Calculated properties

- titanium-doped Hf0.5Zr0.5O2, monoclinic P21/c polymorph, 12.5% cation-site doping, epitaxially strained to the (001) plane of the polar phase at -2% biaxial strain, in its own lowest-energy orientation, single Hf14Zr14Ti4O64 SQS: r2SCAN+rVV10 average Z*_Born(Ti) 5.19 e, average Z*_Born(Hf) 5.25 e, average Z*_Born(Zr) 5.32 e, average Z*_Born(O) -2.64 e